Crystal	Space group	Case	Method	Work function [eV]
ordered W0.6Mo0.4 (0 0 1) surface	No. 12	film 10.0 angstroms in thickness	rev-vdW-DF2	4.1
Tc	-	(0001) film, about 9 Å thick, with Fe for the outermost Tc	PBE	4.5